Calculations on S in an interstitial position (S_i) in tetragonal Sr6Cu3N5 (space group P4_2mc, No. 105) with r²SCAN (remark: may include the filling of a band) yield a S binding energy (one added atom) of 1.18 eV.
With r²SCAN, we obtain for S in an interstitial position (S_i) in rhombohedral Ta6V7 (space group R-3m, No. 166) a S binding energy (one added atom) of 0.39 eV, a ΔV_rel(S_i) of 17.6 Å3 and a S-induced change in net cell magnetic moment (one atom added) of 0.00 μ_B.
Calculations on S in an interstitial position (S_i) in antifluorite Mg2Ge with r²SCAN yield a S binding energy (one added atom) of -0.13 eV, a ΔV_rel(S_i) of 24.8 Å3 and a S-induced change in net cell magnetic moment (one atom added) of 0.00 μ_B.
Calculations on S in an interstitial position (S_i) in monoclinic Ta2V3C4 (space group C2/m, No. 12) with r²SCAN yield a S binding energy (one added atom) of -1.45 eV, a ΔV_rel(S_i) of 16.4 Å3 and a S-induced change in net cell magnetic moment (one atom added) of 0.00 μ_B.
Calculations on S in an interstitial position (S_i) in tetragonal Ni2B (space group I4/mcm, No. 140) with r²SCAN yield a S binding energy (one added atom) of -4.61 eV, a ΔV_rel(S_i) of 19.1 Å3 and a S-induced change in net cell magnetic moment (one atom added) of 0.00 μ_B.
Calculations on S in an interstitial position (S_i) in monoclinic Sc6Sb5Te (space group C2/m, No. 12) with r²SCAN+rVV10 (remark: with the framework broken) yield a S binding energy (one added atom) of -0.88 eV.
With r²SCAN, we obtain for interstitial S in Zr5O2N (space group C2/c) (remark: with the framework broken) a S binding energy (one added atom) of 1.74 eV.
Calculations on interstitial S in ScHf6N8 (space group Fm-3m) with r²SCAN yield a S binding energy (one added atom) of -3.61 eV, a ΔV_rel(S_i) of 11.8 Å3 and a S-induced change in net cell magnetic moment (one atom added) of 0.00 μ_B.